DFT results

1. V2O5 (C2): r²SCAN electronic dielectric constant 6.98; vs lab value: V2O5 (Pmmn): electronic permittivity 4
2. KSrHfWO6 (F-43m): r2SCAN+rVV10 plasma frequency for light polarized along a 3.57 eV, b-axis plasma frequency 3.57 eV, intraband plasma frequency for c-axis polarisation 3.57 eV, largest principal plasma frequency 3.57 eV
3. hexagonal ordered W₀.₅Mo₀.₅SeS (P6̄m2), temperature: 300: Boltzmann equation in r2SCAN+rVV10 (remark: relaxed again to a volume 9% larger than its try's) directionally averaged lattice thermal conductivity κL at 300 K from the r2SCAN phonon BTE 59.15 W/(m·K), minimum over directions of the lattice thermal conductivity (LTC) at 300 K using r²SCAN with a dispersion correction 2.60 W/(m·K), max-to-min anisotropy ratio of the phonon thermal conductivity at 300 K from r²SCAN BTE calculations 33.66, mean relative phonon linewidth at 300 K (dispersion-corrected r2SCAN) 0.2 %, Wigner coherence term as a fraction of the total lattice thermal conductivity at 300 K (r2SCAN, Boltzmann transport) 0.05 %
4. orthorhombic Sr₁₄Ge₁₁N₆ (Pmmn), (001) facet, another cut: r2SCAN+rVV10 γ_surf 0.95 J m-2
5. triclinic Rb₃As₄OBr₄Cl₂F₇ (P1): r²SCAN atomic volume 28.1 Å³ per atom
6. LiSrBeSi (Cmcm): r2SCAN+rVV10 atomic volume 20.9 Å³ per atom
7. orthorhombic Pt₂LaLiO₆ (Pmn2₁): r²SCAN atomic volume 11.7 Å³ per atom
8. monoclinic Sn₂PbGeTe₄ (Cm), temperature: 600, bands: hse06, carriers: holes, doping: 19: perturbation theory (r2SCAN) ε∞ used in AMSET 34.4
9. BeSi3As2 (I-4m2): r²SCAN density 3.47 g/cc, energy relative to competing phases 15 meV/atom, cohesive energy 4.10 eV atom⁻¹
10. hexagonal MoLuC₂ (P6₃/mmc): anisotropic Eliashberg theory in r2SCAN superconducting transition temperature from anisotropic Eliashberg theory with the r2SCAN functional 25.0 K
11. hexagonal CrTaGe (P6̄2m): r2SCAN, from the optical spectrum plasma frequency ωp of the free electrons 1.86 eV
12. cubic MnMgLaH₆ (F4̄3m): HSE06 calculated VBM–CBM gap 3.32 eV